Simulation summary

## gaseous GaMe(NEt2), name: (diethylamido)(methyl)gallium
ωB97M-V without VV10//ωB97X-D3(BJ) results
remark: not checked against measurements
mean static electronic polarizability: 16.3 Å³

## ZrSiO₄ (zirconium orthosilicate) (I4₁/amd), oxygen–zirconium divacancy, minimum-energy configuration at every charge state
hybrid DFT (HSE06) results
remark: not checked against measurements
change in formation energy at a hydrostatic volume change of -1.5% (charge -2, Fermi level at the valence band top): 187 meV
change in formation energy at a hydrostatic volume change of +1.5% (charge -2, Fermi level at the valence band top): -235 meV
change in formation energy at -2% biaxial strain in the (001) plane (charge -2, Fermi level at the valence band top): 57 meV
change in formation energy at +2% biaxial strain in the (001) plane (charge -2, Fermi level at the valence band top): -314 meV
change in formation energy at -1% strain under uniaxial stress along [100] in the most favourable orientation (charge -2, Fermi level at the valence band top): -6 meV
change in formation energy at +1% strain under uniaxial stress along [100] in the most favourable orientation (charge -2, Fermi level at the valence band top): -99 meV

## amorphous In-Ga oxide (In:Ga = 3:1), O atom (bonded to 3 In; to 4 In without the defect; 1.84 Å from the defect) at interstitial H (charge +1; as a hydroxyl; nearest metals In at 2.6 Å, In at 2.7 Å, In at 2.8 Å, In at 2.9 Å and In at 3.0 Å)
DFT (r2SCAN) results
remark: not checked against measurements; a learned potential made the glass; includes a lasting rearrangement of the glass; without the cell's charged background, about 0.2 eV higher per unit of positive charge; with the core hole its sign may differ
initial-state O 1s binding-energy shift (relative to its element's mean in the defect-free film): 0.12 eV
initial-state O 1s binding-energy shift (relative to the same atom without the defect): 0.04 eV

## otherwise hydrogen-covered InN(0001) surface, reaction NH2* + H* → NH* + H2(g) (elimination from an adsorbed fragment; the group's H leaves with the other site's H) at two neighbouring top atoms (In-NH2 and In-H), H coverage of 3/4 monolayer, surface supercell of 1.30 nm²
transition-state theory on rev-vdW-DF2//r²SCAN+rVV10 results
remark: not checked against measurements; the surface rearranged as it relaxed
log10 of the rate constant of crossing the barrier in s⁻¹ (400 °C): 1.3
log10 of the rate constant of crossing the barrier in s⁻¹ (550 °C): 3.5
log10 of the rate constant of crossing the barrier in s⁻¹ (700 °C): 5.0

## gas-phase reaction [ZnBr2]2 → 2 ZnBr2
r²SCAN-D4//PBE0-D3(BJ) results
remark: not checked against measurements
dissociation enthalpy at 298 K: 87.1 kJ/mol

## Ta at the Σ7 (0001) twist grain boundary in hcp Ru, 0.75 solute atoms per nm²
RPBE results
remark: the same calculation in r2SCAN missed its lab check
segregation energy from its most stable site in bulk Ru (negative if bound) (most stable site): -0.31 eV

## (31-42) twin boundary in A3 Ti
RPBE results
remark: the same calculation in r2SCAN missed its lab check; may depend on the cell's size; the boundary is a wide layer
grain boundary energy: 0.680 J/m²

## the gas-phase ion-pair formation e⁻ + PtF → Pt⁺ + F⁻ + e⁻
PBE0-D3(BJ)//ωB97X-D3(BJ) results
remark: not checked against measurements; includes a large, rough spin-orbit shift
thermochemical threshold energy at 0 K: 9.20 eV

## aqueous equilibrium [TiO(H2O)5]²⁺ + NO3⁻ + H⁺ ⇌ [Ti(NO3)(OH)(H2O)4]²⁺ + H2O, ligand, in any protonation state: nitrate
ωB97M-V/SMD//B3LYP-D4 with 12 explicit outer waters plus a DLPNO-CCSD(T) correction found without them results
remark: not checked against measurements, and ωB97M-V/SMD's mean absolute error on binding constants is 1.8 log units
log10 of the equilibrium constant at 25 °C: -11.3

## single Ir_ad on Si(111) with all top-layer Si atoms singly H-terminated
transition-state theory on PBEsol results
remark: the same calculation in r2SCAN+rVV10 missed its lab check on barriers; the search for paths was incomplete; a saddle lies slightly off the traced path; it lies within the top layers, so is no ordinary adatom; the prefactor is assumed, and may be tenfold off
rate per path of hopping in the easiest direction (25 °C): 0.050 s⁻¹
rate per path of hopping in the easiest direction (100 °C): 42 s⁻¹
rate per path of hopping in the easiest direction (250 °C): 100000 s⁻¹
rate per path of hopping in the easiest direction (400 °C): 8e+06 s⁻¹

## Pbcn HfO₂ (100) slab in vacuum (6 cation layers), 4.9 × 5.7 × 5.2 Å cell setting, +3% equibiaxial strain, adsorbate-free
r²SCAN+rVV10 results
remark: not checked against measurements; the k-mesh can miss a band edge
ionisation energy (mean of both faces): 7.86 eV
electron affinity (mean of both faces): 3.11 eV
theoretical band gap (counting any surface states): 4.8 eV

## reaction HCl* + O* → OH* + Cl* on Ni/Si-terminated NiSi(111) precovered with 10.4 O per nm², in-plane cell area 1.16 nm²
optB88-vdW//rev-vdW-DF2 results
remark: not checked against measurements; the surface itself rearranges; the layer rearranges into a lower form than its reference; an adsorbed state may be short-lived; the layer has a lower arrangement that the search missed; the search may have missed a lower arrangement of the layer; may include a further rebuilding of the surface
reaction energy (each species adsorbed separately): -0.70 eV

## O-vacancy defect near the interface of an amorphous SiO₂ film on amorphous InGaZnO₄ (model #2), 6.6 Å into the a-InGaZnO₄ from interface 1
hybrid DFT (HSE06) results
remark: one site in one model; shallow levels aren't counted; a nearby site is lower; a lower state of another sort isn't counted; a lower structure may be missing
stable charge with the Fermi level at the VBM of amorphous InGaZnO4: 2 e
stable charge with the Fermi level at the CBM of amorphous InGaZnO4: 0.00 e

## the aqueous half-reaction [RuF(OH)(H2O)4]²⁺ + e⁻ ⇌ [RuF(OH)(H2O)4]⁺
r²SCAN-D4/SMD//B3LYP-D4 with 12 explicit outer waters results
remark: the method's mean absolute error on like measurements is 0.30 V
standard reduction potential vs SHE: 0.57 V

## O substituting for one Si atom at a depth of 0.4 Å in Si-terminated NbSi₂(10-12), O shifts off the site during geometry optimization
rev-vdW-DF2 results
remark: this method missed its lab check on pure metals
substitution energy (O taken from gaseous H2O minus H2, Si returned to solid Si): -0.57 eV
segregation energy (from the like site 4.1 Å deep, negative if this site is favored): -3.15 eV

## 4H-SiC (P63mc), interstitial N, 4H polytype, charge +1, C1 but nearly Cs symmetry, local vibrational mode: the highest of 3, mainly a stretch of C-N
DFT (r2SCAN) results
harmonic wavenumber: 1418 cm-1
harmonic wavenumber (¹⁵N in place of ¹⁴N at the defect's N): 1395 cm-1
harmonic wavenumber (¹³C in place of ¹²C at a C 1.32 Å from the defect's N): 1391 cm-1

## a-Hf₂Si₂O₅N₂, reaction Si-O + HF → Si-F + H-O of one molecule with one Si-O bond, at one 1.6 Å bond picked for a low transition state, with the attacked Si bonded to 3 O and 1 N, and the leaving O to 1 Si and 1 Hf at an angle of 137° to the bond
transition-state theory on r²SCAN+rVV10 results
remark: not checked against measurements; a learned potential made the glass; other bonds change too; may be several orders of magnitude too high; the search is unsure in glasses with a metal; the highest of 2 saddles; the attacked bond doesn't fully break; no tunnelling or back reaction
log10 of the rate per bond in s⁻¹ (in equilibrium with the gas at 1 bar, 25 °C): 10.9

## Ru on Ti's site in amorphous Ru50Ti50, mean over sites
DFT (r2SCAN) results
remark: not checked against measurements; a learned potential made the glass; only 1 site gave a value; sites were chosen for an easy hop of the host's atom
binding energy to a neighbouring Ti vacancy (positive if they attract): 0.10 eV
barrier to hop into a neighbouring Ti vacancy: 1.40 eV

## monoclinic (P21/c) HfO2 with N on 3.12% of the anion sites and compensating vacancies on 1.56% of the O sites, clamped to the polar phase's (111) plane at 0% biaxial strain, in its own lowest orientation, Hf32O61N2 cell
r²SCAN+rVV10 results
remark: the monoclinic phase is strongly distorted
volume per cation site: 34.94 Å³
mean in-plane stress (positive if tensile): 3.1 GPa

## alpha-quartz SiO2 (P3221), Al on Si's site next to Ge on Si's site, charge 0, spin 1/2, about C1 symmetry, nucleus: Si with 4 O at 1.60 to 1.62 Å, 3.89 Å from the atom with the most spin
r²SCAN on HSE06 geometries results
remark: HSE06, which gave the structure, may spread the hole too far
net spin on the atom (in its Voronoi cell): -0.002 electrons

## reaction Rh(cod)(Cp)* → Rh(cyclo[CCHCHCHCH])(cod)* + H* on Rh(111) precovered with 10.2 H per nm², 1.57 nm² cell, cod: 1,5-cyclooctadiene
harmonic transition-state theory on optB88-vdW//rev-vdW-DF2 results
remark: the same calculation in rev-vdW-DF2 missed its lab check on clean surfaces' barriers; the barrier may be too high, as the path starts above the reactants' lowest state; may be too fast, as any rise to the separated fragments isn't counted
log10 of the forward rate constant in s⁻¹ (200 °C): 10.4
log10 of the forward rate constant in s⁻¹ (300 °C): 10.9
log10 of the forward rate constant in s⁻¹ (400 °C): 11.3

## gaseous CoI, name: cobalt monoiodide
binary-encounter-Bethe (BEB) theory on Hartree-Fock orbitals with an ωB97M-V threshold results
remark: not checked against measurements; Hartree-Fock's electronic state may differ from DFT's
total electron-impact ionization cross section at 70 eV: 8.67 Å²
total electron-impact ionization cross section at 100 eV: 8.01 Å²
total electron-impact ionization cross section at 200 eV: 6.11 Å²
total electron-impact ionization cross section at 500 eV: 3.61 Å²
total electron-impact ionization cross section at 1000 eV: 2.22 Å²

## amorphous 2:2:1 indium-gallium-zinc oxide, Ga atom (bonded to 4 O at 1.80 to 1.93 Å), defect-free, melt-quenched sample 1
HSE06 on r²SCAN geometries results
remark: such values missed their lab check; a learned potential made the glass
quadrupole coupling C_Q of ⁷¹Ga: 24.6 MHz

## CO₂* on Al/Sc-terminated Al₃Sc(111)
detailed balance with unit sticking on r²SCAN+rVV10//rev-vdW-DF2 results
remark: the same calculation in rev-vdW-DF2 missed its lab check on binding energies
log10 of the desorption rate constant in s⁻¹ (200 °C): 2.9
log10 of the desorption rate constant in s⁻¹ (300 °C): 5.3
log10 of the desorption rate constant in s⁻¹ (400 °C): 7.0